First-principles data

With r²SCAN+rVV10, we obtain for the reaction O-Ru(C5H5)* + O3 → O-Ru(C5H5O3)* (oxidant's insertion; following O-H* + RuCp2 → O-Ru(C5H5)* + CpH; the grafted Ru is bonded to one O and one OH of the surface) on α-cristobalite SiO2(101) with 4.9 single Si-OH groups per nm² (periodic surface cell, 1.63 nm²) (remark: not checked against measurements) a ΔE_rxn from the separated reactants to the product of -1.42 eV.
With optB88-vdW//rev-vdW-DF2, we obtain for the reaction AlH(hfac)* → Al(hfac)* + H* on Al/Cu-terminated θ-CuAl2(101) (hfac: hexafluoroacetylacetonate) (remark: this method puts whole depositions too far uphill) a ΔE of reaction with adsorbates at infinite separation of 0.31 eV.
With HSE06-D3(BJ)//r²SCAN+rVV10, we obtain for the reaction O-H* + NbCl5 → O-NbCl4* + HCl (first ligand exchange) on hydroxylated monoclinic HfO2(-111), with 2.3 terminal OH and 2.3 bridging OH per nm² (1.31 nm² cell) (remark: not checked against measurements) an energy of reaction ΔEr at the most favourable site studied (reactants and products both separated) of -2.51 eV.
Calculations on N2O(ads) → N2(ads) + O(ads) on Mo(110) at a CH2CHCHCH2 precoverage of 1.8 nm⁻² (cell cross-section 1.12 nm^2) with RPBE//rev-vdW-DF2 (remark: not checked against measurements; the layer rearranges into a higher form than its reference, and a lower one may exist; an adsorbed state may be short-lived; it may split as it lands; the layer has a lower arrangement that the search missed) yield a ΔE of reaction with adsorbates at infinite separation of -3.21 eV.
With r²SCAN+rVV10, we obtain for the reaction O-H* + O-SnMe(NMe2)2* → (O)2SnMe(NMe2)* + HNMe2 (later ligand exchange; following O-H* + SnMe(NMe2)3 → O-SnMe(NMe2)2* + HNMe2; the grafted Sn is bonded to one O and one OH of the surface) on hydroxylated rutile SnO2(110), with 4.7 terminal OH and 4.7 bridging OH per nm² (1.29 nm² cell) (remark: not checked against measurements; other bonds change too; sensitive to the slab's thickness) an E_rxn to fully separated products of 0.82 eV, a ΔEr to the adsorbed product state, prior to desorption of -0.07 eV and a desorption energy E_des (gaseous product) of 0.88 eV.
With RPBE//rev-vdW-DF2, we obtain for the reaction Rh(MeCp)(chd)* + H* → Rh(chd)* + MeCpH* on Rh(100) (MeCpH: 1-methylcyclopentadiene, chd: 1,3-cyclohexadiene) (remark: this method puts whole depositions too far uphill; an adsorbed state has a lower form, perhaps behind a barrier) a ΔE of reaction with adsorbates at infinite separation of -1.29 eV.
With rev-vdW-DF2, we obtain for the reaction Ta((CH3)3CN)(HN(CH3)2)(N(CH3)2)N* → Ta((CH3)3CN)(N(CH3)2)N* + HN(CH3)2* on N-terminated ε-TaN(10-11) (remark: this method puts whole depositions too far uphill) a ΔE of reaction with adsorbates at infinite separation of -0.88 eV.
With RPBE//r²SCAN+rVV10, we obtain for the ligand transfer F* + Zn(CH3)2 → CH3* + ZnF(CH3), which hands CH3 to a top In atom (originally bonded to 3 O and 3 F) on bixbyite-structure In2O3(111) fluorinated to 3.4 F per nm² (1.78 nm^2 surface supercell) (remark: not checked against measurements) a reaction energy from the separated reactants to the separated products of 0.91 eV, a reaction energy from the separated reactants to the adsorbed products, before desorption of 0.43 eV and a desorption energy of the product molecule of 0.48 eV.
Calculations on the reaction CH3C* → CH3* + C* on Al-terminated D023-ZrAl3(110) with r²SCAN+rVV10//rev-vdW-DF2 (remark: not checked against measurements) yield a ΔE of reaction with adsorbates at infinite separation of 0.35 eV.
Calculations on the reaction Al(Me-amd)(CH3)* → Al(Me-amd)* + CH3* on Al-terminated NiAl(100) (Me-amd: N,N'-dimethylacetamidinate) with RPBE//rev-vdW-DF2 (remark: this method puts whole depositions too far uphill) yield a ΔE of reaction with adsorbates at infinite separation of 0.14 eV.
With RPBE//rev-vdW-DF2, we obtain for the surface reaction SiH4* + I* ⟶ SiH3* + HI* over Si-terminated NbSi2(10-12) with 5.2 nm⁻² of preadsorbed I (cell cross-section 1.53 nm^2) (remark: not checked against measurements; the layer rearranges into a higher form than its reference, and a lower one may exist; an adsorbed state may be short-lived) a ΔE of reaction with adsorbates at infinite separation of 0.50 eV.
Calculations on Si3H8* dissociation to SiH3SiHSiH3* + H* on the Ni/Si termination of NiSi(111), EtCp-precovered at 1.9 nm⁻² (cell cross-section 1.54 nm^2) with rev-vdW-DF2 (remark: not checked against measurements) yield a ΔE of reaction with adsorbates at infinite separation of -1.31 eV.
Calculations on the etch step *RuO + *F → RuOF(g) (the Ru is an adatom, and takes F from the terrace) on F-covered Ru(10-10) (4.4 F atoms per nm² on the terrace) (0.92 nm^2 surface supercell) with r²SCAN+rVV10 (remark: not checked against measurements; r2SCAN+rVV10's magnetism here may be an artefact; the open-shell product is less sure) yield an energy of reaction with the products at infinite separation of 5.48 eV, a desorption energy of the product molecule of 5.51 eV and an E_des of the product from its lowest-energy adsorbed state found of 6.06 eV.
With PBE0-D3(BJ) on r²SCAN+rVV10 geometries, we obtain for the reaction Si-O + H2S → Si-SH + H-O of one molecule with one Si-O bond in porous carbon-doped oxide (SiCOH) with a methyl-to-silicon ratio of 2:3 (Si27C18O45H54 supercell) (breaking one 1.61 Å bond, chosen for its low saddle-point energy, between an attacked Si with 4 O ligands and a leaving O linking 2 Si at an angle of 146°) (remark: the same calculation in r2SCAN+rVV10 missed its lab check on reaction energies; the glass is a bond-switching model) a reaction energy ΔE referenced to the isolated molecule and the bare glass, negative if favorable of 0.59 eV.
With r²SCAN+rVV10//rev-vdW-DF2, we obtain for IrH(PF3)4(a) → Ir(PF3)4(a) + H(a) on the Ir(111) surface with a preadsorbed phosphorus density of 5.0 atoms/nm² (cell cross-section 1.61 nm^2) (remark: this method puts whole depositions too far uphill) a ΔE of reaction with adsorbates at infinite separation of -0.72 eV.
With RPBE//rev-vdW-DF2, we obtain for the reaction SiF3CH3* → SiF2CH3* + F* on Co/Si-terminated CoSi2(110) (remark: not checked against measurements) a ΔE of reaction with adsorbates at infinite separation of 0.15 eV.
With r²SCAN+rVV10, we obtain for the etch step (*N)SiF3 + Cl2(g) → *NCl + SiClF3(g) (Cl2 breaking the last Si-N back bond; once the site has reacted with 2 HF; the site also has a dative bond) on NH2/NH-terminated β-Si3N4(0001) (6.0 NH2/nm², 6.0 NH/nm²) (supercell cross-section 1.50 nm²) (remark: not checked against measurements; other bonds change too; the reference surface relaxed to a lower form) a reaction energy from separated reactants to separated products of 0.01 eV.
With HSE06-D3(BJ)//r²SCAN+rVV10, we obtain for the etch step (*Ge)GeH3 + H(g) → *Ge• + GeH4(g) (H• breaking the last Ge-Ge back bond; once the site has reacted with 2 H2) on Ge(110) with one H bonded to every outermost Ge atom (1.36 nm^2 surface supercell) (remark: not checked against measurements) a reaction energy from the separated reactants to the separated products of -1.62 eV, a reaction energy from the separated reactants to the adsorbed products, before desorption of -1.99 eV and a desorption energy of the product molecule of 0.37 eV.
With optB88-vdW//rev-vdW-DF2, we obtain for the dissociation of adsorbed SiCl2 into adsorbed SiCl and Cl on Mo/Si-terminated tetragonal MoSi2(110) (remark: not checked against measurements) a ΔE of reaction with adsorbates at infinite separation of -0.32 eV.
With rev-vdW-DF2 on r²SCAN+rVV10 geometries, we obtain for the reaction Sr-O + HCl → Sr-Cl + H-O of one molecule with one Sr-O bond in amorphous SrTiO3 (at one 2.48 Å bond picked as typical, with the attacked Sr bonded to 6 O, and the leaving O to 1 Ti and 3 Sr at angles of 99°, 110° and 149° to the bond) (remark: the same calculation in r2SCAN+rVV10 missed its lab check on reaction energies; a learned potential made the glass; other bonds change too; the search is unsure in glasses with a metal; the molecule falls apart with no barrier; the attacked bond doesn't fully break) a reaction energy ΔE referenced to the isolated molecule and the bare glass, negative if favorable of -0.10 eV.
Calculations on Al(CH3)2Cl2(ads) → Al(CH3)2Cl(ads) + Cl(ads) on Al-terminated Ni2Al3(10-11) with optB88-vdW//rev-vdW-DF2 (remark: this method puts whole depositions too far uphill) yield a ΔE of reaction with adsorbates at infinite separation of -0.27 eV.
With rev-vdW-DF2//r²SCAN+rVV10, we obtain for the reaction C2H4(g) → C2H4* (addition to dangling bonds; one C atom bonds to each site) at two top atoms that face each other across a trough (bare Si and bare C) on 4H-polytype SiC(11-20) otherwise covered by H (periodic surface cell, 1.07 nm²) (remark: not checked against measurements) a ΔE_rxn from the separated reactants to the product of -3.45 eV.
Calculations on the reaction Al(N(CH3)2)* → Al* + N(CH3)2* on Al/Rh-terminated RhAl(110) precovered with 5.9 P per nm² (cell cross-section 1.01 nm^2) with RPBE//rev-vdW-DF2 (remark: this method puts whole depositions too far uphill; the surface itself rearranges) yield a ΔE of reaction with adsorbates at infinite separation of 0.99 eV.
With PBE0-D3(BJ) on r²SCAN+rVV10 geometries, we obtain for the reaction Si-O + H2S → Si-SH + H-O of one molecule with one Si-O bond in FSG (SiOF) with 7 at.% F (modeled as Si36F8O68) (one representative site, d(Si–O) = 1.62 Å, ∠Si–O–Si = 142°, attacked Si bound to 4 O, leaving O to 2 Si) (remark: the same calculation in r2SCAN+rVV10 missed its lab check on reaction energies; the glass is a bond-switching model) a reaction energy ΔE referenced to the isolated molecule and the bare glass, negative if favorable of 1.39 eV.